First-principles data

bare Pt(111) surface, one impact of a neutral 14.3 eV Xe atom, incident axis tilted 45° from the surface normal, two top-layer Pt atoms 1.40 and 1.12 Å off axis, slab T = 0 K by r2SCAN molecular dynamics (remark: one trajectory, not a mean) => d$_{max}$(Xe) below the top atom of the target (negative above it) -1.51 Å, closest-approach distance r$_{min}$ of the projectile to any platinum atom 2.09 Å, max. recoil energy (target Pt atoms) 2.84 eV